{"compound": "InAlO3", "space_group": "R-3c", "method": "GGA-PBEsol", "elastic Debye temperature [K]": 539.0}
{"compound": "Cd4HgSe5", "space_group": "#44", "method": "PET-OMat-S+D3(BJ) (machine-learned potential)", "elastic Debye temperature [K]": 164.8}
{"compound": "K2AgAuO4", "space_group": "#2", "method": "GGA-PBE", "elastic Debye temperature [K]": 282.4}
{"compound": "TiSnSe4", "space_group": "#74", "method": "GGA-PBE", "elastic Debye temperature [K]": 202.3}